Calculations on Zr substituting for Ti in TiWRu3Co3 [P-4m2] (1 in 4) with r²SCAN+rVV10+SOC yield a substitution energy E_sub of 0.39 eV.

Calculations on Tl substituting for In (site 1 of 2) in monoclinic indium gallium aluminum antimonide (In3GaAl2Sb6) [P2] (1 out of 6) with r²SCAN+D3(BJ)-ATM yield a substitution energy E_sub of 0.73 eV.

With MACE-MPA-0 (machine-learned potential), we obtain for Mn substituting for Fe in tetragonal Hf2Fe2Zn intermetallic [P4/mbm] (1 out of 12) a substitution energy E_sub of 0.17 eV.

With GGA-PBEsol, we obtain for Mo substituting for Y in alpha-yttrium dicarbide (1 out of 16) a substitution energy E_sub of 3.63 eV.

Calculations on S substituting for N (site 3 of 7) in In3GaAl3N7 [R3m] (1 in 21) with GGA-PBEsol yield a substitution energy E_sub of 0.78 eV.

Calculations on Ge substituting for Ga (9-fold site) in hexagonal CaAg6Ga4 intermetallic [P-6m2] (1 out of 12) with r²SCAN yield a substitution energy E_sub of 0.48 eV.

Calculations on Re substituting for Ga in tetragonal digallium pentatelluride [I4/m] (1 out of 8) with GGA-PBEsol yield a substitution energy E_sub of 3.65 eV.

With r²SCAN, we obtain for Ti substituting for Cr in WCr2 [Fd-3m] (1 in 16) a substitution energy E_sub of -0.10 eV.

Calculations on Ti substituting for Sc (next to 6 Cl) in rhombohedral Sc7BCl12 [R-3] (1 out of 14) with GGA-PBEsol yield a substitution energy E_sub of 1.45 eV.

Calculations on Sb substituting for S (site 1 of 2) in 4Hb-tantalum disulphide (1 out of 24) with optB88-vdW (remark: doubtful: it includes the strain energy of another functional's geometry) yield a substitution energy E_sub of 2.34 eV.

With optB88-vdW, we obtain for Mg substituting for Bi in orthorhombic HfZrBi intermetallic [Pnma] (1 out of 8) (remark: doubtful: it includes the strain energy of another functional's geometry) a substitution energy E_sub of 1.48 eV.

With GGA-PBEsol, we obtain for W substituting for Nb (site 3 of 5) in Nb2AsP [C2] (1 in 16) a substitution energy E_sub of 1.32 eV.

Calculations on Sn substituting for Bi in Pd3Bi2S2 [I213] (1 in 8) with MACE-MPA-0 (machine-learned potential) yield a substitution energy E_sub of -0.30 eV.

Calculations on Cu substituting for Si in tetragonal hafnium nickel silicide (HfNi2Si2) [I4/mmm] (1 out of 10) with GGA-PBEsol yield a substitution energy E_sub of 1.94 eV.

Calculations on Si substituting for Ge in trigonal Hf3GeCN [P-3m1] (1 out of 6) with HSE (remark: doubtful: it includes the strain energy of another functional's geometry) yield a substitution energy E_sub of 0.10 eV.

With r²SCAN+rVV10, we obtain for Zr substituting for Fe (site 2 of 2) in orthorhombic iron disilicide (1 out of 16) a substitution energy E_sub of 3.22 eV.

With r²SCAN+rVV10, we obtain for Sb substituting for Te (site 6 of 7) in Mo3VSeTe7 [P3m1] (1 in 21) a substitution energy E_sub of 1.18 eV.

With DFT-LDA, we obtain for Ni substituting for Al in NiAs-type aluminium arsenide [P6_3/mmc] (1 out of 18) (remark: doubtful: it includes the strain energy of another functional's geometry) a substitution energy E_sub of 0.90 eV.

With r²SCAN, we obtain for Cd substituting for Ca (12-fold site) in trigonal Ca3Pd9B2Ge [P-3] (1 out of 9) a substitution energy E_sub of 1.07 eV.

Calculations on Sn substituting for Mg in Mg6Si2N [Fm-3m] (1 in 48) with AM05 (remark: doubtful: it includes the strain energy of another functional's geometry) yield a substitution energy E_sub of 0.84 eV.

Calculations on As substituting for Ge in Ni5Al2Ge [C2/m] (1 in 4) with r²SCAN+rVV10 (remark: doubtful: it includes the strain energy of another functional's geometry) yield a substitution energy E_sub of 0.41 eV.

With PET-OMat-S (machine-learned potential), we obtain for Bi substituting for Sn in a sheet of TiNiSnS3 (1 in 6) a substitution energy E_sub of 0.21 eV.

Calculations on Pb substituting for Al (14-fold site) in monoclinic LuMn4Al8 intermetallic [C2/m] (1 out of 16) with r²SCAN+rVV10 yield a substitution energy E_sub of 1.85 eV.

With r²SCAN, we obtain for In substituting for Sn in A15 Nb3Sn [Pm-3n] (1 in 8) a substitution energy E_sub of 0.77 eV.